{"formula": "bare (-111) surface of monoclinic HfO2", "case": "surface Hf atom (bonded to 6 O, and to Cl of the adsorbate; 1.0 Å below the adsorbate-free surface's top heavy atom; one of 2 alike) beside intact adsorbed MoO2Cl2, adsorbate coverage of 0.76 per nm²", "xc": "r²SCAN+rVV10", "shortest Hf–O bond length [Å]": 2.03, "maximum Hf–O bond length [Å]": 2.39, "Hf–Cl bond length to the adsorbate [Å]": 2.58}